According to r2SCAN, KTlCdSnTe$_4$ in I222, #23 has an energy of formation of -0.60 eV per atom.